Computed values

## monoclinic HfO2(001) on amorphous SiO2, Hf atom (bonded to 6 O at 2.02 to 2.64 Å and 1 Si at 2.69 Å; 1.9 Å from the defect's centre; 1.1 Å into the monoclinic HfO2 from the interface) at an O vacancy (charge -1; spin moment 1 μB; 0.6 Å into the amorphous SiO2 from the interface) in a stack
r²SCAN ΔSCF on HSE06 geometries results
remark: atoms' shifts narrowly missed their lab check; one small model of the interface; the mean of any spin-split line; the frozen core made Hf's shifts 21% too large in test molecules
Hf 4f core-level shift relative to the mean binding energy inside the defect-free monoclinic HfO₂: -1.58 eV